First-principles data

## Hf4O in C2/c, point defect W_Hf (14-fold site), 1 in 24
PBEsol results
density of states within about 0.4 eV of the Fermi level: 0.637 states/eV per atom

## chalcostibite copper antimony disulfide, point defect Mn_Sb, 1 in 8
PBEsol results
net spin moment of the cell: 4 μB
largest spin moment on one atom: 3.587 μB